DFT results

## Hf3O in R-3c
r2SCAN results
modulus of elasticity in shear: 85 GPa
Young's modulus: 217 GPa

## ZnIn$_{22}$SnO$_{32}$ in No. 111
r2SCAN+rVV10 results
modulus of elasticity in shear: 36 GPa
Young's modulus: 100 GPa